Simulation summary

Within HSE06 on r²SCAN geometries, a Ga atom (neighbours O at 1.85, 1.87, 1.87 and 1.90 Å; nearest metal Ga at 2.97 Å; 2.41 Å from the defect) at interstitial H (charge +1; as a hydroxyl; nearest metals Ga at 2.4 Å, Ga at 2.7 Å, Ga at 3.1 Å, Ga at 3.3 Å and Ga at 3.3 Å) in a-Ga2O3 (remark: such values missed their lab check; a learned potential made the glass) is found to have a nuclear quadrupole coupling constant C_Q of ⁷¹Ga of 6.0 MHz and an asymmetry parameter η of the electric field gradient tensor of 0.37.
A Ga atom (neighbours O at 1.82, 1.83, 1.84 and 1.88 Å; nearest metal Ga at 3.04 Å; 2.37 Å from the defect) at interstitial H (charge +1; as a hydroxyl; nearest metals Ga at 2.4 Å, In at 2.5 Å, Ga at 2.5 Å, Ga at 2.8 Å and Ga at 3.0 Å) in amorphous In-Ga-Zn oxide (In:Ga:Zn = 2:3:1) was studied in HSE06 on r²SCAN geometries (remark: such values missed their lab check; a learned potential made the glass; includes a lasting rearrangement of the glass), where its nuclear quadrupole coupling constant C_Q of ⁷¹Ga equals 13.1 MHz and its asymmetry parameter η of the electric field gradient tensor equals 0.49.
A Ga atom (bonded to 4 O; to 5 O without the defect; 3.30 Å from the defect) at interstitial H (charge -1; as a hydroxyl; nearest metals Ga at 2.3 Å, Ga at 2.5 Å, In at 2.6 Å, In at 3.1 Å and In at 3.2 Å) in amorphous phase of In-Ga-Zn-O with 3:2:1 cation stoichiometry was studied in LAK on r²SCAN geometries (remark: such values missed their lab check; a learned potential made the glass; metals trap two of the electrons, and in HSE06 such forms are almost never as stable as charge +1; includes a lasting rearrangement of the glass), where its nuclear quadrupole coupling constant C_Q of ⁷¹Ga equals -17.7 MHz.
A Ga atom (with a share of the trapped electrons; neighbours O at 1.87, 1.88 and 1.92 Å; nearest metal Ga at 2.41 Å; 2.88 Å from the defect) at interstitial H (charge -1; as a hydroxyl; nearest metals Ga at 2.6 Å, Ga at 2.7 Å, Ga at 2.8 Å, Ga at 2.9 Å and Ga at 3.0 Å) in amorphous indium gallium oxide with an atomic In:Ga ratio of 1:5 was studied in LAK on r²SCAN geometries (remark: such values missed their lab check; a learned potential made the glass; metals trap two of the electrons, and in HSE06 such forms are almost never as stable as charge +1; includes a lasting rearrangement of the glass), where its nuclear quadrupole coupling constant C_Q of ⁷¹Ga equals -22.8 MHz and its asymmetry parameter η of the electric field gradient tensor equals 0.54.
Within HSE06 on r²SCAN geometries, a Ga atom (bonded to 4 O; 3.22 Å from the defect) at an O vacancy holding two H (charge 0; as two H on metals; the missing O was bonded to 3 Ga; nearest metals Ga at 1.9 Å, Ga at 2.3 Å, Ga at 2.4 Å, Ga at 2.9 Å and Ga at 3.0 Å) in amorphous indium gallium oxide with an atomic In:Ga ratio of 1:2 (remark: such values missed their lab check; a learned potential made the glass; the sign means little, as η is near 1) is found to have a nuclear quadrupole coupling constant C_Q of ⁷¹Ga of -14.4 MHz.
A Ga atom (neighbours O at 1.95, 1.95, 1.97 and 1.97 Å; H at 1.55 Å; nearest metal In at 2.82 Å; 1.55 Å from the defect) at interstitial H (charge -1; as H on metal; nearest metals Ga at 1.5 Å, In at 2.0 Å, In at 2.8 Å, Ga at 3.1 Å and In at 3.5 Å) in amorphous In-Ga oxide (In:Ga = 1:1) was studied in r²SCAN (remark: such values missed their lab check; a learned potential made the glass; usually not the lowest form at this charge), where its nuclear quadrupole coupling constant C_Q of ⁷¹Ga equals -30.1 MHz and its asymmetry parameter η of the electric field gradient tensor equals 0.63.
A Ga atom (bonded to 5 O; 2.50 Å from the defect) at two interstitial H from a split H2 (charge 0; as one H on metal and a hydroxyl; the metals nearest to either H are In at 1.7 Å, Ga at 2.5 Å, In at 2.7 Å, In at 2.8 Å and In at 3.0 Å) in amorphous In-Ga oxide (In:Ga = 2:1) was studied in r²SCAN (remark: such values missed their lab check; a learned potential made the glass), where its nuclear quadrupole coupling constant C_Q of ⁷¹Ga equals 18.6 MHz and its asymmetry parameter η of the electric field gradient tensor equals 0.88.
A Ga atom (neighbours O at 1.83, 1.94, 1.98 and 2.20 Å; H at 1.55 Å; nearest metal Ga at 3.00 Å; 1.55 Å from the defect) at interstitial H (charge -1; as H on metal; nearest metals Ga at 1.5 Å, Ga at 2.4 Å, Ga at 2.6 Å, Ga at 3.0 Å and Ga at 3.1 Å) in amorphous gallium zinc oxide with an atomic Ga:Zn ratio of 5:1 was studied in LAK on r²SCAN geometries (remark: such values missed their lab check; a learned potential made the glass; usually not the lowest form at this charge), where its nuclear quadrupole coupling constant C_Q of ⁷¹Ga equals -23.5 MHz and its asymmetry parameter η of the electric field gradient tensor equals 0.78.